First-principles data

r²SCAN+rVV10 run on TiCl4 on fluorinated bixbyite Y2O3(111) (9.3 F/nm²), coverage 0.52 per nm², intact (remark: one of several forms of this termination) finished: minimum Cl-Y distance between adsorbate Cl and surface Y = 2.79 Å, minimum Ti-O distance between adsorbate Ti and surface O = 1.75 Å, largest Δd(Ti-Cl) on adsorption = 0.259 Å